DFT results

PtAlSn (F-43m) by DFT (r2SCAN) -> a* − b* 31
Mg3Hf2N4 (R-3m, No. 166) by DFT (r2SCAN) -> a* − b* 19
PbIn8O8 (Fm-3m) by DFT (r2SCAN) -> a* − b* 44